DFT results

[LAK with a full core hole on r2SCAN geometries] InGaZnO4 in a low-density amorphous state at 5.24 g/cm³, O atom (neighbours Ga at 1.89 Å (which has 4 O), Zn at 1.94 Å (4 O), In at 2.17 Å (5 O), Zn at 2.21 Å (4 O)), quenched sample no. 1, free of defects, convolved with a 1 eV broadening function, energies calibrated on the observed peak of ZnO (remark: not checked against measurements; a learned potential made the glass): X-ray absorption cross section at the single peak of the oxygen K edge = 1.41 Mb